Formula; Space group; System; Method; Remark; Result
wurtzite ZnO; P63mc; As on O's site, charge -1, no free-carrier scattering, 1e20 defects/cm³, averaged over directions; HSE06 (partly with r²SCAN force constants) + T-matrix and Boltzmann transport; "the same calculation in r2SCAN missed its lab check on dopants that give free carriers; the defect's scattering is probably a little low"; "phonon thermal conductivity at 200 K 44.7 W/(m·K); phonon thermal conductivity at 400 K 23.5 W/(m·K); phonon thermal conductivity at 600 K 15.9 W/(m·K)"
reaction Ni(CO)4(g) + 2 SiH3N(CH3)2(g) → NiSi2(s) + 2 HN(CH3)2(g) + 4 CO(g) + 2 H2(g), per Ni(CO)4 consumed; -; -; r²SCAN+rVV10//rev-vdW-DF2; this method missed its lab check, putting depositions too far uphill; "ΔE_elec of reaction 2.05 eV; reaction free energy at 200 °C with each gas at 1 bar -1.06 eV; reaction free energy at 300 °C with each gas at 1 bar -1.67 eV; reaction free energy at 400 °C with each gas at 1 bar -2.28 eV"
surface-hydroxylated m-HfO2(-111) (2.3 OH_t and 2.3 OH_br per nm²); -; "surface O atom (bonded to 2 H and Hf; donating an H bond to O; 0.4 Å above the adsorbate-free surface's top heavy atom) beside reacted CF3COOH (split into C2F3O2 (on Hf) and H (on O)), coverage = 0.76/nm2"; r²SCAN ΔSCF on r²SCAN+rVV10 geometries; "its lab check passed, but had no case like this; other products may be lower"; "O 1s XPS peak position on a binding-energy scale zeroed at the adsorbate-free surface's vacuum level and calibrated with one measured line 538.42 eV; O 1s CLS relative to the substrate component 3.21 eV; O 1s initial-state shift vs. the substrate line 1.26 eV; final-state contribution to the O 1s core-level shift relative to the substrate peak 1.95 eV"
indium zinc oxide (amorphous, 1 In per 3 Zn); -; Zn atom (bonded to 4 O at 1.94 to 2.02 Å), non-defective cell, melt-quench realization 3; LAK on r²SCAN geometries; "such values missed their lab check; a learned potential made the glass"; ⁶⁷Zn quadrupolar coupling constant C_Q 16.5 MHz